Computed values

## Sn2SSe, sheet
PBE0@PBE results
theoretical band gap: 1.9 eV